r2SCAN meta-GGA predicts that tetragonal Zn$_{3}$MnS$_{4}$ [I$\bar{4}$2m, No. 121] has a total magnetic moment per atom of 0.00 μ_B/atom.
r2SCAN meta-GGA gives Pr2Pd3P4 [C222] (remark: 4f moments left out) a total magnetic moment per atom of 0.00 μ_B/atom.